r²SCAN gives the neutral antimony vacancy (5-fold site) in Ni$_{4}$MgCa$_{2}$Sb$_{3}$ [P$\bar{4}$m2, #115] (30-atom supercell, referenced to the pure elements) a ΔE$_{f}$ of 2.97 eV.
LDA predicts that a neutral silicon self-interstitial in SiP [P$\bar{3}$m1, #164] (P-rich case, periodic cell with 36 atoms) (remark: doubtful: it includes the strain energy of another functional's geometry) has a ΔE$_{f}$ of 2.44 eV.